When gaseous CoH(CO) (name: carbonylhydridocobalt) is calculated with ωB97M-V//ωB97X-D3(BJ), the ground-state spin multiplicity is 3.